First-principles data

We ran r²SCAN on the (110) surface of CdCu$_{2}$GeSe$_{2}$S$_{2}$ (No. 31) and found that its surface energy per unit area is 0.3 J m-2.